Formula; System; Theory; Remark; Result
clean (110) facet of Mo; "reaction [C2H3N3]* + Mo(CO)6 → [C2H3N3]Mo(CO)5* + CO at a full inhibitor layer of 1,2,4-triazole (bound by triazole → C2H3N3*; 2.6 per nm²), 1.54 nm² cell, gas at 10 Pa"; transition-state theory on rev-vdW-DF2//r2SCAN+rVV10; "not checked against measurements; from a constrained structure, not a true saddle; with estimated vibrations"; "log10 of the net rate per site in s⁻¹, ignoring competing reactions (150 °C) -7.9; log10 of the net rate per site in s⁻¹, ignoring competing reactions (250 °C) -6.8; log10 of the net rate per site in s⁻¹, ignoring competing reactions (350 °C) -6.0"
methylated a-SiO2 (SiOCH model) with 2.8 Si-CH3 and 1.4 OH per nm²; reaction O-H* + RuCpEt(CO)2 → O-Ru(C5H5)(CO)2* + C2H6 (RuCpEt(CO)2 = dicarbonyl(cyclopentadienyl)(ethyl)ruthenium), 1.45 nm² cell, gas at 10 Pa; transition-state theory on HSE06-D3(BJ)//r2SCAN+rVV10; "r2SCAN+rVV10 missed its lab check on sticking probabilities; a lower path may exist; one patch of a glass that a learned potential made; the slab may have a lower form; with estimated vibrations"; "log10 of the net rate per site in s⁻¹, ignoring competing reactions (150 °C) -10.8; log10 of the net rate per site in s⁻¹, ignoring competing reactions (250 °C) -9.0; log10 of the net rate per site in s⁻¹, ignoring competing reactions (350 °C) -7.8; log10 of the net rate per site in s⁻¹, ignoring competing reactions (450 °C) -6.8"
non-crystalline Al2O3 with 7.2 surface OH groups per square nanometer; reaction Hf(MeCp)2Me(OMe) → Hf(MeCp)2(OMe)* + Me* (Hf(MeCp)2Me(OMe) = methoxo(methyl)bis(methylcyclopentadienyl)hafnium), 2.22 nm² cell, gas at 10 Pa; transition-state theory on optB88-vdW//r2SCAN+rVV10; "r2SCAN+rVV10 missed its lab check on sticking probabilities; includes a rearrangement of the surface; one patch of a glass that a learned potential made; other bonds change too; the product can fall back, so it assumes a further step that takes 1 s; the slab has a lower form; with estimated vibrations"; "log10 of the net rate per site in s⁻¹, ignoring competing reactions (150 °C) -9.4; log10 of the net rate per site in s⁻¹, ignoring competing reactions (250 °C) -11.2; log10 of the net rate per site in s⁻¹, ignoring competing reactions (350 °C) -12.4; log10 of the net rate per site in s⁻¹, ignoring competing reactions (450 °C) -13.2"
a-Si3N4 surface bearing 4.3 NH2 groups and 4.3 NH groups per nm²; "reaction [C6H5S]* + MoCl5 → Cl* + [C6H5S]MoCl4 at a full inhibitor layer of benzenethiol (bound by PhSH + NH2* → C6H5S* + NH3; 3.4 per nm²), less one molecule per cell,, 1.16 nm² cell, gas at 10 Pa"; transition-state theory on HSE06-D3(BJ)//r2SCAN+rVV10; "not checked against measurements; from a constrained structure, not a true saddle; its edge-sharing tetrahedra may be unusually reactive; its electronic state is in doubt; one patch of a glass that a learned potential made; the slab has a lower form; with estimated vibrations"; "log10 of the net rate per site in s⁻¹, ignoring competing reactions (250 °C) -10.1; log10 of the net rate per site in s⁻¹, ignoring competing reactions (400 °C) -8.3; log10 of the net rate per site in s⁻¹, ignoring competing reactions (550 °C) -7.1"
Si0.5Ge0.5(100)-2×1 surface with one hydrogen atom bonded to each end of every dimer; reaction PCl3 → PCl2* + Cl* (opening one of the surface's Si-Ge bonds), 1.22 nm² cell, gas at 10 Pa; transition-state theory on HSE06-D3(BJ)//r2SCAN+rVV10; "r2SCAN+rVV10 missed its lab check on sticking probabilities; a lower path may exist; one random arrangement of the alloy; with estimated vibrations"; "log10 of the net rate per site in s⁻¹, ignoring competing reactions (150 °C) -11.4; log10 of the net rate per site in s⁻¹, ignoring competing reactions (250 °C) -9.2; log10 of the net rate per site in s⁻¹, ignoring competing reactions (350 °C) -7.8; log10 of the net rate per site in s⁻¹, ignoring competing reactions (450 °C) -6.7"
non-crystalline Ta2O5 with 4.7 surface OH groups per square nanometer; reaction O-H* + HfCp(OMe)3 → O-Hf(OMe)3* + CpH (HfCp(OMe)3 = (cyclopentadienyl)trimethoxohafnium), 1.27 nm² cell, gas at 10 Pa; transition-state theory on optB88-vdW//r2SCAN+rVV10; "r2SCAN+rVV10 missed its lab check on sticking probabilities; includes a rearrangement of the surface; one patch of a glass that a learned potential made; the slab has a lower form; with estimated vibrations"; "log10 of the net rate per site in s⁻¹, ignoring competing reactions (150 °C) 4.1; log10 of the net rate per site in s⁻¹, ignoring competing reactions (250 °C) 4.1; log10 of the net rate per site in s⁻¹, ignoring competing reactions (350 °C) 3.9; log10 of the net rate per site in s⁻¹, ignoring competing reactions (450 °C) 3.0"
clean (110) facet of W; "reaction [C2H3O2]* + Hf(NEtMe)4 → NEtMe* + [C2H3O2]Hf(NEtMe)3* (Hf(NEtMe)4 = tetrakis(ethylmethylamido)hafnium) at a full inhibitor layer of acetic acid (bound by AcOH → C2H3O2* + ½ H2; 7.4 per nm²), less one molecule per cell,, 1.48 nm² cell, gas at 10 Pa"; transition-state theory on rev-vdW-DF2//r2SCAN+rVV10; "not checked against measurements; from a constrained structure, not a true saddle; the final products' energy is unknown; with estimated vibrations"; "log10 of the net rate per site in s⁻¹, ignoring competing reactions (150 °C) -55.2; log10 of the net rate per site in s⁻¹, ignoring competing reactions (250 °C) -46.0; log10 of the net rate per site in s⁻¹, ignoring competing reactions (350 °C) -39.8"
non-crystalline HfO2 with 6.7 surface OH groups per square nanometer; "reaction [C5H7O2]* + HfI4 → I* + [C5H7O2]HfI3* at a full inhibitor layer of acetylacetone (enol) (bound by Hacac + OH* → C5H7O2* + H2O; 3.3 per nm²), less one molecule per cell,, 1.19 nm² cell, gas at 10 Pa"; transition-state theory on ωB97M-V//r2SCAN+rVV10; "not checked against measurements; from a constrained structure, not a true saddle; one patch of a glass that a learned potential made; the constraint may raise the top; the product can fall back, so it assumes a further step that takes 1 s; with estimated vibrations"; "log10 of the net rate per site in s⁻¹, ignoring competing reactions (150 °C) -20.0; log10 of the net rate per site in s⁻¹, ignoring competing reactions (250 °C) -16.2; log10 of the net rate per site in s⁻¹, ignoring competing reactions (350 °C) -13.7"
clean (0001) facet of Ru; "reaction [C5HF6O2]* + Hf(NMe2)4 → NMe2* + [C5HF6O2]Hf(NMe2)3* (Hf(NMe2)4 = tetrakis(dimethylamido)hafnium) at a full inhibitor layer of hexafluoroacetylacetone (enol) (bound by Hhfac → C5HO2F6* + ½ H2; 2.5 per nm²), 1.57 nm² cell, gas at 10 Pa"; transition-state theory on rev-vdW-DF2//r2SCAN+rVV10; "not checked against measurements; from a constrained structure, not a true saddle; the final products' energy is unknown; with estimated vibrations"; "log10 of the net rate per site in s⁻¹, ignoring competing reactions (150 °C) -34.5; log10 of the net rate per site in s⁻¹, ignoring competing reactions (250 °C) -29.2; log10 of the net rate per site in s⁻¹, ignoring competing reactions (350 °C) -25.6"
OH/H-terminated Si(100)-(2×1) (one of each per dimer, all OH on the same side of the dimer row); reaction aniline → NHPh* + H* (by N-H scission, opening one of the surface's Si-Si bonds), 1.18 nm² cell, gas at 10 Pa; transition-state theory on r2SCAN+rVV10; "this method missed its lab check on sticking probabilities; the product can fall back, so it assumes a further step that takes 1 s; the saddle covers only part of the step"; "log10 of the net rate per site in s⁻¹, ignoring competing reactions (150 °C) -7.6; log10 of the net rate per site in s⁻¹, ignoring competing reactions (250 °C) -6.4; log10 of the net rate per site in s⁻¹, ignoring competing reactions (350 °C) -6.7; log10 of the net rate per site in s⁻¹, ignoring competing reactions (450 °C) -7.6"
bare TiN(100); "reaction [C6H5S]* + Ru(tmm)(CO)3 → [C6H5S]Ru(tmm)(CO)2* + CO (Ru(tmm)(CO)3 = tricarbonyl(trimethylenemethane)ruthenium) at a full inhibitor layer of benzenethiol (bound by PhSH → C6H5S* + ½ H2; 2.8 per nm²), less one molecule per cell,, 1.78 nm² cell, gas at 10 Pa"; transition-state theory on r2SCAN+rVV10; "not checked against measurements; an unconfirmed saddle; its electronic state is in doubt; with estimated vibrations"; "log10 of the net rate per site in s⁻¹, ignoring competing reactions (150 °C) -10.1; log10 of the net rate per site in s⁻¹, ignoring competing reactions (250 °C) -8.6; log10 of the net rate per site in s⁻¹, ignoring competing reactions (350 °C) -7.6"
clean (100) facet of Cu; "reaction HfCl4 → HfCl3* + Cl* at a full inhibitor layer of (dimethylamino)trimethylsilane (bound by SiMe3(NMe2) → SiC5H14N* + ½ H2; 2.0 per nm²), 1.01 nm² cell, gas at 10 Pa"; transition-state theory on r2SCAN+rVV10; "not checked against measurements; from a constrained structure, not a true saddle; the inhibitors move aside, over an unknown barrier; the product can fall back, so it assumes a further step that takes 1 s; the top may be a constrained point on the way into the layer; with estimated vibrations"; "log10 of the net rate per site in s⁻¹, ignoring competing reactions (150 °C) -0.3; log10 of the net rate per site in s⁻¹, ignoring competing reactions (250 °C) -2.5; log10 of the net rate per site in s⁻¹, ignoring competing reactions (350 °C) -4.0"